crystal & system & method & remark & initial-state oxygen 1s core-electron binding energy minus its mean value in the film without defects [eV] & O 1s BE shift (initial state only, same atom, defective minus pristine) [eV] \\
\hline
amorphous form of InGaZnO4 & O atom (bonded to 2 In and 1 Ga; 2.60 Å from the defect) at an O vacancy (charge 0; the missing O was bonded to 3 In and 1 Zn; nearest metals In at 1.7 Å, Zn at 1.7 Å, In at 2.3 Å, In at 2.6 Å and Ga at 3.6 Å) & r²SCAN & not checked against measurements; a learned potential made the glass; with the core hole its sign may differ & -0.34 & 0.03 \\
a-In–Ga–Zn–O with cation ratio In:Ga:Zn = 3:1:1 & O atom (bonded to 4 In; 3.08 Å from the defect) at an O vacancy (charge 0; the missing O was bonded to 1 In and 2 Ga; nearest metals Ga at 1.6 Å, In at 1.7 Å, Ga at 2.4 Å, Zn at 2.6 Å and In at 3.4 Å) & r²SCAN & not checked against measurements; a learned potential made the glass; with the core hole its sign may differ & -0.21 & 0.05 \\
amorphous In-Ga-O with In:Ga = 2:1 & O atom (bonded to 4 In; to 5 In without the defect; 2.76 Å from the defect) at an O vacancy holding two H (charge +2; as one H on metal and a hydroxyl; the missing O was bonded to 4 In; nearest metals In at 2.1 Å, In at 2.2 Å, In at 2.3 Å, In at 2.6 Å and In at 3.6 Å) & r²SCAN & not checked against measurements; a learned potential made the glass; without the cell's charged background, about 0.2 eV higher per unit of positive charge; with the core hole its sign may differ & 0.07 & 0.08 \\